Q: What does r2SCAN give for MgAlO(PO4) in P21/c?
A: The ⟨V_Bader⟩(Mg) is 5.1 Å³, the ⟨V_Bader⟩(Al) is 3.5 Å³, the ⟨V_Bader⟩(P) is 2.7 Å³ and the ⟨V_Bader⟩(O) is 16.8 Å³.

Task: estimate the r2SCAN result for GaV3N in Pm-3m.
Answer: ⟨V_Bader⟩(V) 10.9 Å³, ⟨V_Bader⟩(Ga) 19.3 Å³ and ⟨V_Bader⟩(N) 9.8 Å³

Task: estimate the r²SCAN+rVV10 result for BiGaIn in P2_1/m.
Answer: ⟨V_Bader⟩(In) 25.5 Å³, ⟨V_Bader⟩(Ga) 20.7 Å³ and ⟨V_Bader⟩(Bi) 31.5 Å³

Q: What does r2SCAN give for Co6Ti5Zr in Cmmm?
A: The ⟨V_Bader⟩(Zr) is 13.3 Å³, the ⟨V_Bader⟩(Ti) is 10.1 Å³ and the ⟨V_Bader⟩(Co) is 17.1 Å³.